formula, symmetry, case, functional, remark, result
dissociation of adsorbed N2O into adsorbed NO and N on Ir(111), -, -, RPBE//rev-vdW-DF2, -, energy of the transition state relative to the gas-phase reactant 0.59 eV
Al–Cl bond cleavage (Al(N(CH3)2)3Cl* → Al(N(CH3)2)3* + Cl*) on the Al/Ir termination of IrAl(110), -, -, RPBE//rev-vdW-DF2, this method puts whole depositions too far uphill, reaction energy (each species adsorbed separately) -0.52 eV
SiH3(NEt2) adsorbed on bare Mo(110), -, associative (non-dissociative) adsorption at 0.89 nm⁻², vdW-DF2, "the same calculation in r2SCAN+rVV10 missed its lab check; at best metastable, as a reacted form is lower in r2SCAN+rVV10", adsorption energy (negative if bound) -1.74 eV
Al(C2H5)2F on the Al/Co-terminated (110) surface of CoAl, -, -, optB88-vdW//rev-vdW-DF2, "the same calculation in rev-vdW-DF2 missed its lab check; some starts fell apart, so it may be short-lived", "adsorption energy (negative if bound) -1.80 eV; formation energy (against Al(s), CH4(g), HF(g) and H2(g)) -0.53 eV"
a-In–Ga–Zn–O with cation ratio In:Ga:Zn = 2:3:1, -, "O atom (bonded to 3 In at 2.05 to 2.21 Å), defect-free, melt-quenched sample 1", r²SCAN with semicore states, such values missed their lab check; a learned potential made the glass, quadrupole coupling C_Q of ¹⁷O 5.44 MHz
pyridine adsorbed on α-cristobalite SiO2(101) with 4.9 Si-CH3 per nm², -, associative (non-dissociative) adsorption at 0.61 nm⁻², rev-vdW-DF2//r²SCAN+rVV10, not checked against measurements, adsorption energy (negative if bound) -0.32 eV
monoclinic (P21/c) ZrO2 with Y on 6.25% of the cation sites and Nb on 6.25% of the cation sites, -, "clamped to the polar phase's (001) plane at 0% biaxial strain, in its own lowest orientation, one quasi-random Zr28Y2Nb2O64 cell", r²SCAN+rVV10, -, monoclinic angle 98.5 degrees; volume per cation site 34.88 Å³; mean in-plane stress (positive if tensile) -0.7 GPa
amorphous InGaZnO4, -, "Ga atom (bonded to 4 O; 3.65 Å from the defect) at an O vacancy (charge +2; the missing O was bonded to 2 In and 1 Zn; nearest metals Zn at 2.0 Å, In at 2.1 Å, In at 2.3 Å, Zn at 2.7 Å and Zn at 3.1 Å)", HSE06 on r²SCAN geometries, such values missed their lab check; a learned potential made the glass, quadrupole coupling C_Q of ⁷¹Ga -17.6 MHz
TiN(001)/a-HfO2/TiN(001) MIM structure with 5.2 added oxygen atoms per nm², -, O atom (bonded to 1 Ti at 1.80 Å and 2 Hf at 2.10 to 2.50 Å; 2.8 Å from the defect's centre; 1.9 Å into the amorphous HfO2 from the electrode's outer plane) at O on N's site (in the electrode's outer plane) in a stack, LAK ΔSCF on r²SCAN geometries, "atoms' shifts narrowly missed their lab check; one small model of the interface; the stack has a lower, rebuilt form; the shift's zero is unsure by a few tenths of an eV", core-level O 1s binding-energy shift (relative to the mean line 3 to 5.5 Å from the metal in the amorphous HfO2 without the defect) -0.29 eV
gas-phase reaction Ga(OEt)3 + NH3 → Ga(NH2)(OEt)2 + EtOH, -, -, ωB97M(2)//PBE0-D3(BJ), not checked against measurements; the saddle lies below the separated products; the reactants first form a complex; the barrier from the reactants' complex may be much higher, "activation enthalpy at 298 K (one step, from separated reactants) -20.3 kJ/mol"
Σ5 (310)[001] symmetric tilt grain boundary in bcc W, -, -, r2SCAN meta-GGA, this method missed its lab check, grain boundary energy 2.387 J/m²; excess volume per area 0.31 Å
gaseous Ge(SH)2, -, name: bis(sulfanyl)germanium, ωB97X-D3(BJ), -, Ge-S distance (center to ligand) 2.219 Å; S-Ge-S angle 94 degrees
the gas-phase ion-pair formation e⁻ + SiMe3(vinyl) → SiMe2(vinyl)⁺ + CH3⁻ + e⁻, -, -, B2GP-PLYP-D3(BJ)//ωB97X-D3(BJ), not checked against measurements, thermochemical threshold energy at 0 K 9.90 eV
clean TiN(100), -, "reaction SiMe3(NMe2) → C5H14NSi* + H* (by C-H scission, on the surface's metal atoms; SiMe3(NMe2) = (dimethylamino)trimethylsilane), in-plane cell area 1.16 nm², pressure of the gas 10 Pa", transition-state theory on r²SCAN+rVV10, this method missed its lab check on sticking probabilities, Arrhenius activation energy of the reaction from the adsorbed state (250 °C) 1.39 eV; log10 of the prefactor of the reaction from the adsorbed state in s⁻¹ (250 °C) 12.3; log10 of the rate constant of the reaction from the adsorbed state in s⁻¹ (250 °C) -1.1; log10 of the reverse rate constant in s⁻¹ (250 °C) 0.4; log10 of the reaction probability per collision (250 °C) -9.8
gaseous Al(OiPr)3, -, name: triisopropoxoaluminium, binary-encounter-Bethe (BEB) theory on Hartree-Fock orbitals with an ωB97M-V threshold, not checked against measurements, total electron-impact ionization cross section at 70 eV 30.1 Å²; total electron-impact ionization cross section at 100 eV 29.8 Å²; total electron-impact ionization cross section at 200 eV 24.2 Å²; total electron-impact ionization cross section at 500 eV 14.4 Å²; total electron-impact ionization cross section at 1000 eV 8.78 Å²
β-CSi, -, "Nb_{C} center, net charge +1, off-centre Nb in the optimised geometry", PBEsol (partly with r²SCAN force constants) + T-matrix, "not checked against measurements; the defect's scattering is probably a little low; a weak resonance can come from the cell's size; from a small supercell, whose images affect the defect strongly", resonant phonon-scattering frequency 3.7 THz
(100) surface of HfF4, -, "ligand transfer F* + SOCl2 → Cl* + SOFCl, which hands Cl to a top Hf atom (originally bonded to 6 F), 1.52 nm² supercell", transition-state theory on HSE06-D3(BJ)//r²SCAN+rVV10, r2SCAN+rVV10 missed its lab check on barriers; a higher saddle may lie on the way; a lower path may exist; the products lie above the transition state, "log10 of the rate of crossing the barrier in s⁻¹ (from the gas at 1 Torr, per free site, 150 °C) -3.0; log10 of the rate of crossing the barrier in s⁻¹ (from the gas at 1 Torr, per free site, 250 °C) -2.3; log10 of the rate of crossing the barrier in s⁻¹ (from the gas at 1 Torr, per free site, 350 °C) -1.9; log10 of the rate constant of crossing the barrier in s⁻¹ (from the adsorbed state, 150 °C) -2.7; log10 of the rate constant of crossing the barrier in s⁻¹ (from the adsorbed state, 250 °C) 0.3; log10 of the rate constant of crossing the barrier in s⁻¹ (from the adsorbed state, 350 °C) 2.4"
gas-phase reaction PtCl4 → PtCl3 + Cl, -, -, a collision-limit estimate on ωB97M(2)//PBE0-D3(BJ), not checked against measurements; the functionals disagree widely, log10 of an upper bound on the high-pressure rate constant in s⁻¹ (200 °C) -2.1; log10 of an upper bound on the high-pressure rate constant in s⁻¹ (300 °C) 1.3; log10 of an upper bound on the high-pressure rate constant in s⁻¹ (400 °C) 3.6
gas-phase monomerization of [InBr3]2, -, -, PBE0-D3(BJ)//ωB97X-D3(BJ), not checked against measurements, bond dissociation energy at 0 K 1.18 eV
AbA BcB AbA BcB polytype of 4-layer MoS2, -, "site order bottom to top, uppercase = anion, E_ext = D/ε0 along +z (up), fixed ions, ΔV = V_vac(top) − V_vac(bottom), bare E_ext drop excluded", r²SCAN+rVV10, not checked against measurements, electrostatic potential step at 2 V/nm 4058.4 mV
Al, Fm-3m, "constant hydrostatic P = −2 GPa, tension ∥ [111], other σij relaxed, σ and ε referenced to the state under P alone", r2SCAN meta-GGA, -, true tensile stress (at 1% tensile strain) 1.06 GPa; true tensile stress (at 2.5% tensile strain) 2.49 GPa; true tensile stress (at 5% tensile strain) 4.57 GPa; true tensile stress (at 7.5% tensile strain) 6.33 GPa; true tensile stress (at 10% tensile strain) 7.75 GPa; true tensile stress (at 12.5% tensile strain) 8.85 GPa
"AlEt3 adsorbed on bare CoSi2(111), ending in a Si-Co-Si trilayer", -, "coverage 0.91 per nm², reacted: split into AlC2H5 (on Co and Si) and 2 × C2H5 (on Si), 2 Al-C bonds opened", rev-vdW-DF2, "not checked against measurements; counts from the monomer, though the vapour can be largely dimers; other products may be lower", reactive adsorption energy from the gas (negative if exothermic) -3.42 eV
Ruddlesden-Popper Sr2TiO4 with 2 Sr replaced by Pb per 4 formula units, -, "lowest arrangement found, stress-free, space group P-1, the ideal Ruddlesden-Popper cell's axes a ≤ b", DFT-LDA, not checked against measurements, lattice constant a 3.840 Å; lattice constant b 3.857 Å; lattice constant c 12.460 Å; volume per formula unit 92.26 Å³; mean bond angle at the anions that join octahedra 176.0 degrees; largest deviation of a cell angle from 90° 1.4 degrees
substitutional O impurity at a lattice site 4.4 Å beneath the (10-11) surface of Ru, -, relaxed O position: off-site, rev-vdW-DF2, this method missed its lab check on pure metals, "substitution energy (O taken from gaseous H2O minus H2, Ru returned to solid Ru) 3.78 eV"